First-principles data

We ran rev-vdW-DF2 on CH$_3$CH* dissociation to CH$_3$C* + H* at the (10$\bar{1}$1) surface of ruthenium and found that its breaking C-H bond distance at the TS is 1.51 angstrom, its TS imaginary mode frequency with a frozen slab (absolute value) is 639 cm-1, its net charge on the adsorbate at the saddle point (Bader partitioning) is -0.39 e and its ΔZPE‡ (forward) is -0.08 eV.
When Si–O bond cleavage in Si(OH)$_2$F-OSi(OH)$_3$ (a cluster model of SiO$_2$) by HF in aqueous solution (3 additional explicit water molecules, 1 M etchant, associative mechanism) is calculated with PBE0-D3(BJ)/SMD//B3LYP-D4 (remark: this method missed its lab check), the Gibbs free energy of the product complex relative to the separated reactants at 25 °C is 11.7 kJ mol⁻¹.
When the I2-type BSF on (0001) in silicon (P6$_3$/mmc) is calculated with r²SCAN, the planar fault energy is -75.2 mJ/m² and the unrelaxed fault energy is -70.9 mJ/m².
We ran B3LYP-D4/C-PCM on the first transition state in the aqueous cleavage of the Si-Si bond of SiH2(OH)-SiH(SiH3)2 (a cluster model of silicon) by F⁻ (3 further explicit waters, etchant at 1 mol/L, associative path; at this point: Si-F forms) and found that its d(Si–Si) for the bond to the leaving group is 2.348 angstrom, its imaginary frequency (absolute value) is 109 cm-1, its forming Si–F bond distance is 2.171 angstrom and its attack angle relative to the bond to the leaving group is 84 degrees.